First-principles data

At the GGA-PBEsol level, the band of the rock of CH2 bonded to C and Si (mixed with the rock of CH2 bonded to two C; one mode per cell) at the reacting site after the step O-H* + O-Si(nPr)Cl2* → (O)2Si(nPr)Cl* + HCl (earlier: Si(nPr)Cl3 binds at O-H and loses Cl as HCl) on a-SiO$_2$ surface at a coverage of 4.1 OH/nm² (lateral cell size 1.5 nm²) (remark: not checked against measurements; one small patch, and a learned potential made the glass; the product may have lower forms; less sure, as it couples to atoms that were held) shows an infrared intensity (per cell, field normal to the surface) of 0.3 km/mol.